With r²SCAN, we obtain for Ca2Rh5Ga2Sn [P4/mbm] a first-neighbor distance r(Rh–Ga) of 2.45 Å, a first-neighbor distance r(Rh–Sn) of 2.73 Å and a first-neighbor distance r(Ca–Ga) of 2.89 Å. Calculations on Zr3NbSn2C2 [P3m1] with r²SCAN yield a first-neighbor distance r(Nb–C) of 2.24 Å, a first-neighbor distance r(Zr–C) of 2.30 Å, a first-neighbor distance r(Nb–Sn) of 2.98 Å and a first-neighbor distance r(Zr–Sn) of 3.09 Å. Calculations on NaTlTcCl6 [P-31c] with r2SCAN+rVV10 yield a first-neighbor distance r(Tc–Cl) of 2.37 Å, a first-neighbor distance r(Na–Cl) of 2.76 Å and a first-neighbor distance r(Tl–Cl) of 3.11 Å. Calculations on LaPtAl5 [P4/mmm] with r²SCAN yield a first-neighbor distance r(Pt–Al) of 2.59 Å, a first-neighbor distance r(Al–Al) of 2.74 Å and a first-neighbor distance r(La–Al) of 3.09 Å.